First-principles data

With RPBE-D3//r2SCAN+rVV10, we obtain for H₂O₂ adsorbed on the clean m-HfO₂(-111) surface (coverage 0.76 per nm², reacted: split into O2H (on Hf) and H (on O), 1 O-H bond opened) (remark: other products may be lower) a reactive adsorption energy relative to the gas-phase molecule (negative = exothermic) of -1.59 eV.
Calculations on a 3-layer stack of WS2 in AbA BcB AbA stacking (sites lettered from the bottom, anions in capitals, doped by two symmetric gates, carriers at 300 K, atoms held fixed) with rev-vdW-DF2 (remark: not checked against measurements) yield a fraction of the added charge held by layer 1 from the bottom with the stack doped to 3×10¹³ holes per cm² of 0.23, a fraction of the added charge held by layer 2 from the bottom with the stack doped to 3×10¹³ holes per cm² of 0.54, a fraction of the added charge held by layer 3 from the bottom with the stack doped to 3×10¹³ holes per cm² of 0.23, a fraction of the added charge held by layer 1 from the bottom with the stack doped to 1×10¹³ holes per cm² of 0.21, a fraction of the added charge held by layer 2 from the bottom with the stack doped to 1×10¹³ holes per cm² of 0.59 and a fraction of the added charge held by layer 3 from the bottom with the stack doped to 1×10¹³ holes per cm² of 0.21.
Calculations on a surface Ni atom (bonded to 6 Al and 4 Ni, and to Ge of the adsorbate; 0.1 Å below the adsorbate-free surface's top heavy atom) beside reacted GeCl4 (split into Cl3Ge (on Al and Ni) and Cl (on Al and Ni)) on clean (110) surface of NiAl (adsorption density 1.08 nm⁻²) with r2SCAN on r2SCAN+rVV10 geometries (remark: other products may be lower) yield a ground-state q_Bader(Ni) of -1.75 e and a Bader charge of Ni with the core hole (hole charge included) of -0.96 e.
Calculations on a fully strained (unrelaxed in-plane) epitaxial Ru layer on Ta(100) with rev-vdW-DF2 (remark: the same calculation in r2SCAN+rVV10 missed its lab check on wetting) yield an energy change per atom on transferring metal from its unstrained bulk to monolayer 1 (negative when it wets) of -0.78 eV, a ΔE per atom for adding monolayer 2 from unstrained bulk metal of 0.91 eV, a ΔE per atom for adding monolayer 3 from unstrained bulk metal of 0.61 eV, an energy per unit area to cover the bare substrate with one monolayer taken from the bulk metal of -1.15 J/m2, a monolayer binding energy per adatom, relative to atoms in vacuum, for the first ML (> 0 if bound) of 7.94 eV and a ΔE_bury per atom (first ML beneath one substrate layer) of 0.42 eV.
Calculations on interstitial O in amorphous In-Ga-Zn oxide (In:Ga:Zn = 1:1:4) (charge -2, as an oxide ion, with O bonded to Zn at 1.92 Å, Zn at 1.99 Å, Zn at 2.04 Å, In at 2.22 Å) with r2SCAN meta-GGA (remark: a learned potential made the glass) yield a harmonic wavenumber of the highest localised defect vibration (host immobilised) of 551 cm⁻¹ and a Bader charge of that O of -1.29 e.
With scalar-relativistic LDA, we obtain for an isolated pair of neutral Cu and Os atoms (lowest electronic state found, relative to the separate atoms) (remark: not checked against measurements; lacks spin-orbit coupling, which matters here) a V(r = 1 Å) of 148.7 eV, a V(r = 1.1 Å) of 89.84 eV, a V(r = 1.2 Å) of 54.29 eV, a V(r = 1.3 Å) of 32.67 eV, a V(r = 1.4 Å) of 19.42 eV and a V(r = 1.5 Å) of 11.25 eV.
With transition-state theory on rev-vdW-DF2//r2SCAN+rVV10, we obtain for the reaction N-H* + Hf(MeCp)2Me(OMe) → N-Hf(MeCp)2(OMe)* + CH4 (Hf(MeCp)2Me(OMe) = methoxo(methyl)bis(methylcyclopentadienyl)hafnium) at a full inhibitor layer of acetylacetone (enol) (bound by Hacac + NH2* → C5H7O2* + NH3; 3.4 per nm²), less one molecule per cell, on amorphous Si3N4 with 4.3 NH2 and 4.3 NH per nm² (1.16 nm² cell, gas at 10 Pa) (remark: not checked against measurements; an unconfirmed saddle; its edge-sharing tetrahedra may be unusually reactive; one patch of a glass that a learned potential made; the separated products may be too high; the slab has a lower form; with estimated vibrations) a log10 of the site-normalized net reaction rate in s⁻¹ at 150 °C, with competing channels neglected of -21.4, a log10 of the site-normalized net reaction rate in s⁻¹ at 250 °C, with competing channels neglected of -18.2 and a log10 of the site-normalized net reaction rate in s⁻¹ at 350 °C, with competing channels neglected of -16.1.
Calculations on the reaction SiH2Cl* → SiHCl* + H* (decomposition of an adsorbed fragment; the group's H moves to a surface Si atom that is three or more bonds from its site, and its Si atom bonds to a surface Si atom that is two bonds from its site) at the two atoms of one dimer (Si-SiH2Cl and Ge-Cl) on otherwise clean Si(001)-2×1 (2.36 nm² cell) with transition-state theory on r2SCAN+rVV10 (remark: this method missed its lab check on barriers; a bare dimer is flat rather than buckled in some state; a spin crossing wasn't calculated; its electronic state is in doubt) yield a log10 of the rate constant in s⁻¹ at 400 °C of 6.7, a log10 of the rate constant in s⁻¹ at 600 °C of 8.1, a log10 of the rate constant in s⁻¹ at 800 °C of 9.0 and a log10 of the rate constant in s⁻¹ at 1000 °C of 9.7.